DFT results

Within r²SCAN+rVV10, Pd9Hf3K2As3P4 [Pm] is found to have a modulus of elasticity in shear of 54 GPa and a Young's modulus of elasticity of 142 GPa.

Within r2SCAN, monoclinic Al2Y4O9 is found to have a magnetic moment per atom of 0.00 μ_B/atom.